Relaxed structures from a DFT study of S on Te's site in Bi3SbTe6 (R-3m)

They can include metastable forms and reference structures, such as a clean host or a free molecule. Learned potentials proposed many of the starting structures, and made any amorphous part.

A periodic cell (Bi18SSb6Te35), relaxed in r2SCAN+rVV10:
60
Lattice="-4.3691 -2.5225 -10.4233 8.7383 5.045 -10.4233 0 -15.1351 0" pbc="T T T"
Sb 4.366 -7.594 -18.839
Bi 4.366 -0.013 -18.821
Te 4.387 -10.049 -17.104
Te 2.245 -6.357 -17.096
Te 2.15 1.242 -17.11
Te 4.368 -2.525 -17.037
Te 0.009 -5.046 -14.258
Te 0.042 -12.684 -14.185
Te 2.27 -8.838 -14.188
Te 6.477 -8.833 -14.186
Te 4.373 -5.107 -14.2
Te 2.143 -1.191 -14.185
Te 6.588 -1.187 -14.188
S 4.367 2.52 -13.775
Bi -2.17 -11.353 -12.489
Bi 0.033 -7.566 -12.502
Sb 4.386 -7.56 -12.477
Bi -2.176 -3.797 -12.49
Bi 2.19 -3.77 -12.49
Bi 6.575 -3.759 -12.5
Sb 0.002 0.001 -12.483
Bi 2.28 -11.408 -12.441
Bi 4.367 0.109 -12.443
Bi 6.473 3.737 -12.434
Te 8.716 5.032 -10.458
Te -2.194 -13.867 -10.446
Te 0.022 -10.108 -10.446
Te 4.364 -10.072 -10.405
Te -2.173 -6.317 -10.45
Te 2.186 -6.295 -10.443
Te 6.552 -6.295 -10.449
Te 0.002 -2.537 -10.445
Te 4.367 -2.498 -10.446
Te 2.165 1.249 -10.403
Te 6.567 1.248 -10.407
Bi -0.024 -12.621 -8.38
Bi -2.211 -8.828 -8.388
Bi 2.164 -8.82 -8.372
Bi 6.543 -8.827 -8.397
Bi 4.358 -5.072 -8.39
Sb -0.021 -5.041 -8.417
Bi -2.175 -1.257 -8.405
Bi 2.166 -1.28 -8.379
Bi 6.553 -1.285 -8.371
Sb 4.365 2.518 -8.393
Te -2.247 -11.384 -6.675
Te 2.234 -11.378 -6.672
Te -0.012 -7.496 -6.668
Te -2.137 -3.793 -6.685
Te 2.126 -3.825 -6.676
Te 4.373 0.053 -6.671
Te 4.367 -7.571 -6.615
Te -0.009 -0.005 -6.617
Te 0.009 -10.084 -3.835
Te 2.131 -6.272 -3.778
Te -0.038 -2.587 -3.758
Te 2.231 1.287 -3.776
Bi -0.009 -12.601 -2.07
Sb 0.013 -5.037 -2.052
Te 0.012 -7.575 -0.017

A periodic cell (Bi18SSb6Te35, charge +2), relaxed in r2SCAN+rVV10:
60
Lattice="-4.3691 -2.5225 -10.4233 8.7383 5.045 -10.4233 0 -15.1351 0" pbc="T T T"
Sb 4.335 -7.595 -18.928
Bi 4.375 -0.021 -18.717
Te 4.323 -10.013 -17.275
Te 2.143 -13.892 -17.079
Te 2.261 -6.39 -17.087
Te 4.382 -2.571 -16.993
Te 5.974 -9.281 -14.286
Te -0.016 -5.045 -14.291
Te 0.07 -12.665 -14.204
Te 2.096 -8.717 -14.164
Te 4.36 -5.179 -14.2
Te 2.195 -1.234 -14.178
Te 6.6 -1.243 -14.168
S 4.758 -11.407 -14.144
Bi -2.181 -11.332 -12.557
Bi 2.229 -11.208 -12.479
Bi -0.091 -7.508 -12.454
Bi 6.617 -3.852 -12.548
Bi -2.142 -3.792 -12.503
Bi 2.16 -3.843 -12.52
Sb 0.092 0.006 -12.507
Sb 4.228 -7.58 -12.403
Bi 4.395 -0.193 -12.29
Bi 6.697 3.708 -12.173
Te -2.19 -13.872 -10.517
Te 0.035 -10.136 -10.504
Te 6.515 -6.328 -10.472
Te 4.384 -2.541 -10.485
Te 2.198 -13.863 -10.445
Te 4.33 -10.095 -10.396
Te -2.214 -6.296 -10.396
Te 2.147 -6.279 -10.41
Te 0.025 -2.535 -10.432
Te -4.29 -2.525 -10.344
Te 6.575 1.207 -10.344
Bi 6.516 -8.868 -8.453
Bi -2.229 -8.836 -8.383
Bi 2.154 -8.839 -8.353
Sb -0.053 -5.026 -8.388
Bi -2.11 -1.275 -8.357
Bi 2.168 -1.251 -8.392
Sb 4.394 2.493 -8.394
Bi 0.075 -12.623 -8.311
Bi 4.342 -5.16 -8.275
Bi 6.578 -1.316 -8.303
Te -2.258 -11.463 -6.726
Te -0.026 -7.521 -6.673
Te 2.12 -3.803 -6.674
Te 4.39 0.062 -6.66
Te 2.262 -11.382 -6.637
Te 4.357 -7.627 -6.579
Te -2.14 -3.763 -6.603
Te 0.035 0.005 -6.582
Te 0.02 -10.166 -3.859
Te 2.105 -6.252 -3.812
Te -0.026 -2.579 -3.714
Te 2.268 1.302 -3.745
Sb 0.019 -5.073 -2.049
Bi 0.17 -12.557 -1.907
Te 0.016 -7.569 -0.074

A periodic cell (Bi18SSb6Te35), relaxed in r2SCAN+rVV10:
60
Lattice="-4.3691 -2.5225 -10.4233 8.7383 5.045 -10.4233 0 -15.1351 0" pbc="T T T"
Bi 4.369 0.076 -18.908
Sb 4.362 -7.566 -18.827
Te 4.385 -10.042 -17.129
Te 2.248 -6.32 -17.097
Te 4.37 -2.411 -17.109
Te 2.163 1.245 -17.134
Te 0.013 -12.677 -14.187
Te 2.24 -8.79 -14.18
Te 4.358 -5.104 -14.182
Te -0.096 -4.991 -14.166
Te 2.138 -1.217 -14.186
Te 6.612 -1.234 -14.184
Te 4.473 2.58 -14.157
Te 6.506 -8.816 -14.147
Sb 0.009 -15.127 -12.468
Bi -2.185 -11.365 -12.473
Bi 2.218 -11.344 -12.465
Sb 4.374 -7.562 -12.456
Bi 0.001 -7.548 -12.471
Bi 2.174 -3.777 -12.473
Bi 6.574 -3.791 -12.47
Bi 4.391 0.024 -12.466
Bi -2.246 -3.745 -12.361
Bi 6.633 3.83 -12.356
Te -2.181 -13.865 -10.429
Te 0.002 -10.091 -10.426
Te 4.363 -10.086 -10.422
Te -2.174 -6.325 -10.426
Te 2.185 -6.307 -10.424
Te 6.546 -6.289 -10.424
S -4.362 -2.521 -10.421
Te 0.009 -2.529 -10.429
Te 4.37 -2.524 -10.424
Te 2.186 1.261 -10.424
Te 6.557 1.252 -10.427
Bi 6.618 -8.866 -8.477
Bi -2.273 -1.311 -8.5
Bi -0.02 -12.638 -8.381
Bi -2.202 -8.824 -8.378
Bi 2.194 -8.834 -8.379
Sb -0.004 -5.055 -8.406
Bi 4.366 -5.063 -8.378
Bi 2.153 -1.268 -8.38
Bi 6.556 -1.248 -8.382
Sb 4.355 2.513 -8.392
Te -2.243 -11.379 -6.671
Te 2.236 -11.397 -6.666
Te 4.463 -7.621 -6.681
Te 0.014 -7.51 -6.67
Te -2.136 -3.796 -6.708
Te 2.13 -3.825 -6.672
Te -0.104 -0.061 -6.696
Te 4.359 0.064 -6.667
Te 2.127 -6.292 -3.759
Te 0.001 -10.205 -3.741
Te -0.011 -2.57 -3.722
Te 2.207 1.275 -3.714
Sb 0.004 -5.042 -2.036
Bi 0.001 -12.688 -1.936
Te 0.001 -7.57 -0.001

A periodic cell (Bi18SSb6Te35, charge +2), relaxed in r2SCAN+rVV10:
60
Lattice="-4.3691 -2.5225 -10.4233 8.7383 5.045 -10.4233 0 -15.1351 0" pbc="T T T"
Bi 4.4 0.034 -18.863
Sb 4.357 -7.522 -18.84
Te 2.255 -6.295 -17.174
Te 4.317 -2.419 -17.158
Te 2.117 1.205 -17.093
Te 4.298 -9.884 -16.916
Te 0.062 -5.185 -14.451
Te 4.347 -12.606 -14.259
Te 0.03 -12.668 -14.161
Te 4.323 -5.105 -14.151
Te 2.114 -1.225 -14.194
Te 2.244 -8.815 -14.104
Te 6.495 -8.749 -14.14
Te 6.585 -1.3 -14.138
Bi -2.193 -3.95 -12.861
Bi 2.13 -3.847 -12.614
Bi 6.502 3.75 -12.64
Sb 0.004 -15.093 -12.463
Bi -0.007 -7.593 -12.481
Bi -2.184 -11.395 -12.436
Bi 2.198 -11.347 -12.388
Sb 4.37 -7.576 -12.369
Bi 6.544 -3.822 -12.377
Bi 4.373 -0.013 -12.44
Te -2.194 -6.297 -10.465
S -3.078 -2.494 -10.468
Te 6.555 1.296 -10.47
Te -2.153 -13.867 -10.38
Te 0.003 -10.094 -10.411
Te 4.441 -10.093 -10.4
Te 2.145 -6.287 -10.434
Te 6.573 -6.346 -10.389
Te -0.604 -2.525 -10.41
Te 4.239 -2.519 -10.439
Te 2.161 1.24 -10.393
Bi 6.51 -1.254 -8.504
Sb 4.335 -12.6 -8.45
Bi -2.199 -8.781 -8.42
Bi 2.175 -8.819 -8.418
Sb -0.073 -5.084 -8.388
Bi 4.358 -5.035 -8.443
Bi -0.005 -12.577 -8.323
Bi 6.507 -8.783 -8.209
Bi 2.139 -1.211 -8.215
Bi -2.196 -16.226 -7.99
Te -2.266 -11.312 -6.688
Te 2.268 -11.337 -6.686
Te 0.004 -7.522 -6.652
Te 2.122 -3.846 -6.682
Te 4.356 0.04 -6.677
Te 4.364 -7.546 -6.601
Te -2.156 -3.834 -6.601
Te 0.059 -15.012 -6.379
Te -0.109 -2.694 -3.95
Te 2.273 1.311 -3.831
Te -0.025 -10.209 -3.708
Te 2.111 -6.336 -3.749
Sb -0.018 -5.091 -2.058
Bi 0.134 -12.677 -1.959
Te -0.004 -7.558 -0.021

A periodic cell (Bi18SSb6Te35, charge -2), relaxed in r2SCAN+rVV10 with forces of up to 0.10 eV/Å left:
60
Lattice="-4.3691 -2.5225 -10.4233 8.7383 5.045 -10.4233 0 -15.1351 0" pbc="T T T"
Te 4.368 -5.052 -20.831
Sb 4.341 -7.585 -18.86
Bi 4.278 0.459 -18.791
Te 2.259 -6.334 -17.117
Te 4.348 -2.463 -17.056
Te 4.363 -10.002 -17.011
Te 2.007 1.16 -16.924
Te 0.035 -5.043 -14.269
Te 0.007 -12.641 -14.155
Te 6.459 -8.781 -14.236
Te 4.367 -5.101 -14.173
Te 2.16 -1.242 -14.155
Te 4.388 2.535 -14.224
Te 2.202 -8.768 -14.128
Te 6.614 -1.274 -14.125
Sb 0.017 -15.123 -12.482
Bi -2.198 -11.368 -12.457
Bi 2.167 -3.786 -12.457
Bi -2.25 -3.709 -12.522
Bi 6.663 3.846 -12.484
Bi 2.247 -11.316 -12.426
Sb 4.385 -7.551 -12.447
Bi -0.05 -7.493 -12.428
Bi 6.592 -3.863 -12.429
Bi 4.428 0.036 -12.426
Te -2.221 -13.94 -10.437
Te -0.008 -10.076 -10.435
Te 4.455 -10.088 -10.408
Te 6.598 -6.418 -10.393
Te 2.179 -6.304 -10.408
Te -2.261 -6.208 -10.392
Te -0.074 -2.524 -10.439
Te 4.379 -2.536 -10.435
Te 2.175 1.255 -10.428
Te 6.598 1.335 -10.409
Bi -0.063 -12.642 -8.42
Bi 6.906 -9.138 -8.372
Bi -2.247 -8.755 -8.36
Bi 2.242 -8.816 -8.372
Sb -0.025 -5.066 -8.439
Bi 4.401 -5.136 -8.359
Bi -2.419 -1.399 -8.358
Bi 2.128 -1.305 -8.42
Bi 6.592 -1.217 -8.372
Sb 4.326 2.494 -8.411
Te -2.251 -11.361 -6.711
Te 2.207 -11.399 -6.701
Te 0.013 -7.492 -6.692
Te 2.142 -3.838 -6.707
Te -0.085 -0.051 -6.704
Te 4.334 0.041 -6.701
Te 4.414 -7.619 -6.635
Te -2.106 -3.836 -6.59
Te 2.272 1.31 -3.865
Te 0.016 -10.06 -3.847
Te -0.005 -2.63 -3.816
Te 2.131 -6.279 -3.747
Bi 0.033 -12.708 -2.098
Sb 0.02 -5.037 -2.024
S 0.072 0.043 -0.668

A periodic cell (Bi18SSb6Te35, charge -1, atomic moments summing to 0.6 μB), relaxed in r2SCAN+rVV10:
60
Lattice="-4.3691 -2.5225 -10.4233 8.7383 5.045 -10.4233 0 -15.1351 0" pbc="T T T"
Bi 4.363 0.098 -18.915
Sb 4.355 -7.571 -18.83
Te 4.389 -10.055 -17.133
Te 2.238 -6.321 -17.089
Te 4.364 -2.421 -17.095
Te 2.17 1.249 -17.123
Te 0.008 -12.677 -14.186
Te 2.244 -8.795 -14.178
Te 4.363 -5.097 -14.189
Te -0.082 -4.992 -14.181
Te 2.135 -1.221 -14.185
Te 6.61 -1.229 -14.179
Te 4.463 2.573 -14.161
Te 6.516 -8.826 -14.141
Bi -2.19 -11.367 -12.477
Bi 2.215 -11.343 -12.468
Bi 0.005 -7.544 -12.482
Bi 2.17 -3.781 -12.478
Bi 6.579 -3.793 -12.481
Sb 0.005 0.004 -12.456
Bi 4.392 0.02 -12.466
Sb 4.38 -7.557 -12.449
Bi -2.264 -3.729 -12.358
Bi 6.646 3.837 -12.35
Te -2.189 -13.861 -10.43
Te -0.006 -10.079 -10.427
Te 4.361 -10.078 -10.421
Te -2.175 -6.322 -10.426
Te 2.185 -6.307 -10.425
Te 6.547 -6.292 -10.425
S -4.363 -2.522 -10.422
Te 0.01 -2.535 -10.431
Te 4.376 -2.535 -10.424
Te 6.561 1.248 -10.423
Te 2.186 1.261 -10.425
Bi 6.634 -8.884 -8.486
Bi -2.282 -1.319 -8.507
Bi -0.02 -12.634 -8.382
Bi -2.208 -8.822 -8.369
Bi 2.198 -8.832 -8.373
Sb -0.01 -5.058 -8.408
Bi 4.365 -5.068 -8.369
Bi 2.155 -1.268 -8.38
Bi 6.559 -1.246 -8.376
Sb 4.362 2.517 -8.402
Te -0.093 -15.187 -6.69
Te -2.24 -11.385 -6.673
Te 2.237 -11.393 -6.667
Te 4.452 -7.621 -6.668
Te 0.008 -7.516 -6.663
Te -2.145 -3.787 -6.711
Te 2.128 -3.819 -6.675
Te 4.363 0.066 -6.666
Te 0.008 -10.194 -3.756
Te 2.133 -6.291 -3.764
Te -0.017 -2.558 -3.718
Te 2.2 1.271 -3.728
Sb 0.013 -5.041 -2.026
Bi 0.008 -12.711 -1.933
Te 0.001 -7.569 -0.002

A periodic cell (Bi18SSb6Te35), relaxed in r2SCAN+rVV10:
60
Lattice="-4.3691 -2.5225 -10.4233 8.7383 5.045 -10.4233 0 -15.1351 0" pbc="T T T"
Sb 4.372 -7.581 -18.826
Bi 4.356 -0.018 -18.789
Te 4.475 -10.081 -17.174
Te 2.245 -6.345 -17.092
Te 2.126 1.218 -17.094
Te 4.348 -2.521 -17.018
Te 2.236 -8.804 -14.181
Te 6.494 -8.785 -14.18
Te -0.005 -5.023 -14.201
Te 6.615 -1.214 -14.18
Te 4.387 2.525 -14.246
Te -0.004 -12.767 -14.113
Te 4.268 -5.049 -14.095
Te 2.108 -1.246 -14.146
Bi -2.193 -11.354 -12.468
Bi 2.213 -11.352 -12.468
Bi 0.011 -7.552 -12.474
Bi 6.566 -3.773 -12.471
Bi 4.386 0.018 -12.478
Bi 6.564 3.788 -12.473
Sb 4.368 -7.556 -12.441
Bi 2.097 -3.737 -12.354
Sb 0 -0.051 -12.384
Bi -2.071 -3.732 -12.337
Te -2.192 -13.854 -10.43
Te 2.185 -13.861 -10.43
Te -4.367 -10.086 -10.424
Te -0.002 -10.087 -10.424
Te 4.37 -10.088 -10.424
Te 8.73 -10.087 -10.42
Te -2.183 -6.317 -10.418
Te 2.193 -6.321 -10.42
Te 6.554 -6.303 -10.424
S -0.008 -2.53 -10.411
Te 4.382 -2.523 -10.428
Te 6.555 1.263 -10.425
Sb -0.007 -4.982 -8.482
Bi -2.09 -1.31 -8.505
Bi 2.073 -1.314 -8.506
Bi -0.011 -12.625 -8.379
Bi -2.212 -8.823 -8.373
Bi 2.188 -8.825 -8.38
Bi 6.548 -8.834 -8.373
Bi 4.364 -5.067 -8.37
Bi 6.544 -1.263 -8.375
Sb 4.343 2.505 -8.414
Te 4.27 0.006 -6.758
Te -2.235 -11.374 -6.665
Te 2.232 -11.383 -6.673
Te 0.003 -7.408 -6.739
Te -2.107 -3.792 -6.706
Te 2.125 -3.793 -6.708
Te 0.006 -0.022 -6.653
Te 4.377 -7.573 -6.601
Te -0.007 -10.084 -3.825
Te 2.135 -6.275 -3.753
Te 0.104 -2.521 -3.665
Te 2.241 1.272 -3.715
Bi 0.001 -12.589 -2.049
Sb 0.024 -5.026 -2.016

A periodic cell (Bi18SSb6Te35, charge +2), relaxed in r2SCAN+rVV10:
60
Lattice="-4.3691 -2.5225 -10.4233 8.7383 5.045 -10.4233 0 -15.1351 0" pbc="T T T"
Te 4.366 -5.04 -20.836
Sb 4.401 -7.593 -18.866
Bi 4.374 -0.042 -18.847
Te 4.446 -10.113 -17.208
Te 2.105 -13.907 -17.111
Te 2.283 -6.387 -17.103
Te 4.414 -2.528 -17.049
Te -0.09 -12.564 -14.397
Te 2.161 -1.214 -14.257
Te 4.391 2.515 -14.251
Te 2.233 -8.842 -14.156
Te 0.048 -5.077 -14.214
Te 6.427 -8.778 -14.145
Te 4.243 -5.062 -14.078
Te 6.627 -1.198 -14.143
Sb -0.145 -15.069 -12.876
Bi 2.149 -11.361 -12.613
Bi -2.205 -3.818 -12.627
Bi -2.227 -11.344 -12.481
Bi 4.401 0.003 -12.469
Bi 6.544 -11.324 -12.442
Bi 0.003 -7.565 -12.406
Bi 6.525 -3.755 -12.444
Bi 2.173 -3.652 -12.381
Sb 4.346 -7.564 -12.341
Te -2.205 -13.87 -10.455
Te -4.327 -2.533 -10.467
S 0.62 -1.455 -10.454
Te 4.316 -10.173 -10.448
Te 0.001 -10.149 -10.433
Te -2.152 -6.253 -10.409
Te 2.176 -6.286 -10.397
Te 6.558 -6.314 -10.446
Te 4.381 -2.503 -10.386
Te 1.832 0.696 -10.417
Te 6.534 1.253 -10.399
Bi 6.532 -8.854 -8.509
Bi 2.204 -8.837 -8.451
Bi -0.061 -12.665 -8.36
Bi -2.199 -8.843 -8.422
Bi 4.397 -5.076 -8.39
Bi -2.117 -1.239 -8.444
Bi 6.596 -1.284 -8.329
Sb 0.013 -5.086 -8.201
Sb 4.376 2.471 -8.199
Bi 2.282 -1.363 -8.007
Te -2.257 -11.372 -6.66
Te 2.201 -11.363 -6.666
Te 4.408 -7.587 -6.704
Te 0.018 -7.498 -6.662
Te -2.15 -3.803 -6.651
Te -0.039 -15.152 -6.526
Te 2.205 -3.955 -6.472
Te 4.496 0.054 -6.457
Te 2.085 -13.898 -3.981
Te -0.061 -10.064 -3.812
Te 0.006 -2.599 -3.761
Te 2.114 -6.274 -3.682
Bi -0.034 -12.596 -2.089
Sb 0.021 -5.045 -1.927

A periodic cell (Bi18SSb6Te35, charge +4), relaxed in r2SCAN+rVV10:
60
Lattice="-4.3691 -2.5225 -10.4233 8.7383 5.045 -10.4233 0 -15.1351 0" pbc="T T T"
Sb 4.306 -7.557 -18.75
Bi 4.362 -0.047 -18.77
Te 4.406 -10.113 -17.062
Te 2.24 -6.392 -17.08
Te 2.13 1.118 -17.076
Te 4.329 -2.549 -17.003
Te 0.005 -12.223 -14.631
Te 0.04 -5.133 -14.301
Te 6.477 -8.846 -14.151
Te 4.468 -5.281 -14.169
Te 4.419 2.497 -14.202
Te 2.282 -8.788 -14.14
Te 6.597 -1.229 -14.101
Te 2.007 -1.377 -13.913
Sb -0.449 -14.714 -12.577
Bi -2.215 -11.229 -12.571
Bi -2.072 -3.734 -12.609
Bi 2.209 -11.315 -12.523
Bi 2.318 -4.18 -12.515
Sb 4.414 -7.656 -12.352
Bi -0.023 -7.593 -12.421
Bi 6.589 -3.782 -12.415
Bi 4.396 0.07 -12.4
Bi 6.607 3.793 -12.423
S 0.665 -1.697 -11.865
Te -2.21 -13.93 -10.448
Te 2.16 -13.858 -10.395
Te 4.337 -10.183 -10.396
Te -4.345 -10.115 -10.43
Te 0.008 -10.09 -10.403
Te 2.198 -6.392 -10.4
Te 6.549 -6.361 -10.372
Te -2.152 -6.256 -10.432
Te 4.323 -2.618 -10.351
Te -4.321 -2.526 -10.382
Te 6.559 1.224 -10.36
Bi -0.027 -12.647 -8.371
Bi 6.561 -8.957 -8.362
Bi -2.215 -8.815 -8.411
Bi 4.322 -4.945 -8.417
Bi 6.569 -1.258 -8.373
Sb 4.308 2.479 -8.424
Bi 2.18 -8.931 -8.334
Bi 2.173 -1.192 -8.331
Sb -0.032 -5.094 -8.214
Bi -2.2 -1.311 -8.213
Te -2.248 -11.377 -6.687
Te 2.189 -11.426 -6.665
Te 4.32 -0.002 -6.663
Te -0.024 -7.484 -6.637
Te 2.169 -3.805 -6.614
Te 0.018 -15.116 -6.535
Te -2.14 -3.863 -6.53
Te 4.376 -7.735 -6.402
Te 2.119 -13.744 -3.832
Te -0.037 -10.064 -3.794
Te 2.078 -6.204 -3.752
Te 0.083 -2.543 -3.708
Bi -0.129 -12.583 -2.012
Sb 0.025 -5.013 -1.937

A periodic cell (Bi18SSb6Te35, charge -2), relaxed in r2SCAN+rVV10:
60
Lattice="-4.3691 -2.5225 -10.4233 8.7383 5.045 -10.4233 0 -15.1351 0" pbc="T T T"
Sb 4.421 -7.644 -18.896
Bi 4.334 -0.02 -18.762
Te 2.08 -13.891 -17.114
Te 4.354 -10.042 -17.106
Te 2.268 -6.363 -17.143
Te 4.356 -2.569 -17.061
Te 2.297 -1.169 -14.446
Te 0.007 -12.604 -14.251
Te -0.023 -5.005 -14.257
Te 4.39 -12.581 -14.219
Te 2.229 -8.757 -14.166
Te 6.647 -1.225 -14.153
Te 6.483 -8.777 -14.142
Te 4.308 -5.063 -14.13
Sb 0.179 -0.558 -12.567
Bi -2.127 -11.411 -12.527
Bi 2.123 -11.376 -12.522
Sb 4.335 -7.462 -12.479
Bi -2.151 -3.768 -12.464
Bi 6.524 -3.823 -12.485
Bi 4.418 0.037 -12.464
Bi 6.52 -11.292 -12.406
Bi 0.026 -7.513 -12.434
Bi 1.778 -3.353 -12.44
Te 4.304 -2.519 -10.457
Te 2.149 1.21 -10.456
Te -2.123 -13.96 -10.447
Te -4.358 -10.115 -10.417
Te -0.002 -10.085 -10.44
Te 4.332 -10.084 -10.412
Te -2.178 -6.284 -10.387
Te 6.561 -6.308 -10.446
Te 2.139 -6.187 -10.445
Te -4.354 -2.523 -10.395
Te 6.548 1.262 -10.426
S -0.094 -2.732 -9.781
Sb 4.274 -12.637 -8.479
Bi -0.019 -12.639 -8.394
Bi -2.173 -8.848 -8.351
Bi 6.496 -8.828 -8.386
Bi 2.124 -8.732 -8.398
Bi 4.353 -5.069 -8.39
Sb -0.043 -4.905 -8.364
Bi -2.136 -1.342 -8.354
Bi 2.075 -1.326 -8.393
Bi 6.516 -1.32 -8.432
Te -2.245 -11.428 -6.682
Te 2.235 -11.355 -6.723
Te 4.325 0.032 -6.728
Te -0.009 -15.133 -6.584
Te -0.025 -7.599 -6.59
Te 4.347 -7.546 -6.611
Te -2.172 -3.829 -6.566
Te 2.159 -3.81 -6.623
Te 0.009 -10.118 -3.814
Te 2.239 1.226 -3.817
Te 2.124 -6.273 -3.711
Te 0.029 -2.563 -3.66
Bi 0.041 -12.587 -2.027
Sb 0.037 -5.069 -1.946

A periodic cell (Bi18SSb6Te35, charge -1, atomic moments summing to 0.6 μB), relaxed in r2SCAN+rVV10:
60
Lattice="-4.3691 -2.5225 -10.4233 8.7383 5.045 -10.4233 0 -15.1351 0" pbc="T T T"
Sb 4.371 -7.587 -18.825
Bi 4.364 -0.011 -18.804
Te 4.459 -10.082 -17.178
Te 2.24 -6.337 -17.103
Te 2.13 1.218 -17.1
Te 4.353 -2.511 -17.03
Te 2.242 -8.787 -14.182
Te 6.501 -8.795 -14.171
Te -0.01 -5.007 -14.192
Te 6.611 -1.213 -14.174
Te 4.383 2.517 -14.236
Te -0.001 -12.745 -14.109
Te 4.281 -5.047 -14.088
Te 2.096 -1.252 -14.139
Bi -2.188 -11.351 -12.476
Bi 2.205 -11.352 -12.474
Bi 0.016 -7.548 -12.469
Bi 6.566 -3.776 -12.473
Bi 4.376 0.012 -12.466
Bi 6.565 3.789 -12.468
Sb 4.369 -7.55 -12.444
Sb 0.006 -0.074 -12.367
Bi -2.062 -3.725 -12.324
Bi 2.081 -3.722 -12.341
Te -2.192 -13.855 -10.43
Te 2.179 -13.852 -10.438
Te -4.362 -10.1 -10.422
Te -0.001 -10.087 -10.425
Te 4.362 -10.075 -10.428
Te 8.726 -10.078 -10.417
Te -2.177 -6.326 -10.41
Te 2.192 -6.321 -10.421
Te 6.553 -6.303 -10.425
S -0.007 -2.531 -10.41
Te 4.385 -2.534 -10.429
Te 6.554 1.263 -10.426
Sb -0.01 -4.96 -8.494
Bi -2.075 -1.321 -8.514
Bi 2.065 -1.32 -8.521
Bi -0.016 -12.628 -8.382
Bi -2.204 -8.823 -8.368
Bi 2.184 -8.827 -8.37
Bi 6.546 -8.831 -8.374
Bi 4.361 -5.071 -8.376
Bi 6.545 -1.263 -8.38
Sb 4.345 2.506 -8.422
Te 4.276 0.015 -6.769
Te -2.241 -11.389 -6.665
Te 2.237 -11.395 -6.682
Te -0.001 -7.433 -6.74
Te -2.097 -3.788 -6.713
Te 2.119 -3.788 -6.721
Te 0.012 -0.035 -6.661
Te 4.37 -7.576 -6.592
Te 0.002 -10.083 -3.831
Te 2.129 -6.262 -3.744
Te 0.098 -2.53 -3.658
Te 2.249 1.265 -3.704
Bi 0.007 -12.585 -2.045
Sb 0.023 -5.025 -2.007

A periodic cell (Bi18SSb6Te35, charge +3, atomic moments summing to 0.6 μB), relaxed in r2SCAN+rVV10:
60
Lattice="-4.3691 -2.5225 -10.4233 8.7383 5.045 -10.4233 0 -15.1351 0" pbc="T T T"
Sb 4.396 -7.593 -18.864
Bi 4.369 -0.05 -18.856
Te 4.445 -10.115 -17.206
Te 2.287 -6.393 -17.101
Te 4.401 -2.532 -17.054
Te 2.103 1.212 -17.111
Te -0.084 -12.553 -14.401
Te 2.13 -1.214 -14.268
Te 2.242 -8.837 -14.165
Te 0.047 -5.078 -14.218
Te 4.394 2.52 -14.241
Te 6.435 -8.778 -14.145
Te 4.252 -5.067 -14.082
Te 6.634 -1.193 -14.145
Sb -0.137 -15.057 -12.862
Bi 2.15 -11.342 -12.606
Bi -2.205 -3.832 -12.615
Bi -2.229 -11.343 -12.494
Bi 4.4 0.002 -12.487
Bi 6.543 -11.319 -12.435
Bi 0.006 -7.57 -12.416
Bi 6.528 -3.751 -12.444
Bi 2.177 -3.675 -12.392
Sb 4.346 -7.562 -12.342
Te -2.203 -13.858 -10.469
Te -4.324 -2.52 -10.455
S 0.624 -1.416 -10.477
Te 4.313 -10.18 -10.435
Te -4.365 -10.086 -10.422
Te 0 -10.143 -10.43
Te -2.148 -6.251 -10.412
Te 2.182 -6.292 -10.402
Te 6.551 -6.317 -10.441
Te 4.382 -2.527 -10.374
Te 1.855 0.719 -10.415
Te 6.523 1.237 -10.409
Bi 6.527 -8.854 -8.498
Bi -0.062 -12.656 -8.36
Bi -2.197 -8.851 -8.418
Bi 2.202 -8.837 -8.441
Bi 4.397 -5.078 -8.373
Bi -2.12 -1.242 -8.429
Bi 6.603 -1.295 -8.341
Sb 0.011 -5.097 -8.215
Sb 4.374 2.476 -8.198
Bi 2.277 -1.366 -8.02
Te -2.262 -11.379 -6.66
Te 2.201 -11.37 -6.665
Te 4.402 -7.612 -6.665
Te 0.009 -7.497 -6.66
Te -2.16 -3.815 -6.666
Te 2.201 -3.956 -6.47
Te -0.015 -0.014 -6.517
Te 4.486 0.029 -6.467
Te 2.104 -13.875 -3.953
Te -0.063 -10.057 -3.813
Te 0.005 -2.589 -3.754
Te 2.116 -6.254 -3.708
Bi -0.048 -12.585 -2.082
Sb 0.02 -5.045 -1.929
